DFT results

compound  case  method  remark  ΔEB(P 2p3/2) relative to P bound to 3 H in PH3(g) [eV]  initial-state term of ΔEB(P 2p3/2) relative to P attached to 3 H in PH3 gas [eV]  final-state term of ΔBE(P 2p3/2) vs. gas-phase PH3 (reference P bonded to 3 H) [eV]
clean (110)-oriented GaAs surface  P atom (bonded to 3 H, and to Ga of the surface) of intact adsorbed PH3, coverage 0.74 per nm²  r2SCAN ΔSCF on r2SCAN+rVV10 geometries  not checked against measurements  -0.62  1.95  -2.57